First-principles data

Crystal  Symmetry  System  Method  Shortest Ge–Ge distance [Å]  Minimum Ge–Ru nearest-neighbor distance [Å]  Shortest Ru–Ru distance [Å]
ruthenium  P63/mmc  randomly distributed substitutional Ge on Ru sites, 12.0 per 100 lattice sites  GGA-PBEsol  2.71  2.51  2.53